Simulation summary

[r2SCAN+U shifted to the HSE06 gap] K2NiF5 (P4/mmm): real part of the refractive index at 589 nm with the electric field perpendicular to c = 1.53, refractive index along the c axis at 589 nm = 1.46
[r2SCAN shifted to the HSE06 gap] Cs₂Ba(O₂)₂ (I4̄2d): real part of the refractive index at 589 nm with the electric field perpendicular to c = 1.73, refractive index along the c axis at 589 nm = 1.80
[r2SCAN shifted to the HSE06 gap] K₃PbCd₂F₉ (P3̄m1): real part of the refractive index at 589 nm with the electric field perpendicular to c = 1.54, refractive index along the c axis at 589 nm = 1.56
[r2SCAN shifted to the HSE06 gap] KCu₂(SO₄)₂(OH)₂ (C2/m): 589 nm refractive index for polarization 22° off the c-axis = 1.78, refractive index at 589 nm for light polarized at 48° to a = 2.20, n (λ = 589 nm, E at 14° to b) = 2.70
[r2SCAN+rVV10 shifted to the HSE06 gap] TlAuCl₂F₂ (C2/c): 589 nm refractive index for polarization 38° off the c-axis = 2.03, refractive index at 589 nm for light polarized at 20° to a = 2.11, refractive index n along [010] at λ = 589 nm = 2.18
[r2SCAN shifted to the HSE06 gap] SrCeSiO5 (C2/c): refractive index at 589 nm for light polarized at 9° to a = 1.82, refractive index n along [010] at λ = 589 nm = 1.86, principal refractive index at 589 nm (axis nearly normal to the ab plane) = 1.94
[r2SCAN+U shifted to the HSE06 gap] Fr₂CoSiO₄ (Cmc2₁): refractive index along the a axis at 589 nm = 1.79, refractive index n along [010] at λ = 589 nm = 1.78, refractive index along the c axis at 589 nm = 1.79
[r2SCAN shifted to the HSE06 gap] SrCu₂O₃ (Cmmm): refractive index along the a axis at 589 nm = 3.11, refractive index n along [010] at λ = 589 nm = 2.39, refractive index along the c axis at 589 nm = 1.85
[r2SCAN+rVV10 shifted to the HSE06 gap] C₇H₇NO₅ (P2₁/c): refractive index at 589 nm for light polarized at 17° to a = 1.62, refractive index n along [010] at λ = 589 nm = 1.67, 589 nm refractive index for polarization 18° off the c-axis = 1.76
[r2SCAN shifted to the HSE06 gap] SrCuScS₃ (Cmcm): refractive index along the a axis at 589 nm = 2.82, refractive index n along [010] at λ = 589 nm = 2.63, refractive index along the c axis at 589 nm = 2.82
[r2SCAN+U shifted to the HSE06 gap] Mn₃NbO₈ (Cc): 589 nm refractive index for polarization 21° off the c-axis = 2.43, refractive index at 589 nm for light polarized at 32° to a = 2.59, n (λ = 589 nm, E at 23° to b) = 2.62
[r2SCAN+rVV10 shifted to the HSE06 gap] NpOCl₃ (P4₂/mnm): real part of the refractive index at 589 nm with the electric field perpendicular to c = 2.10, refractive index along the c axis at 589 nm = 2.09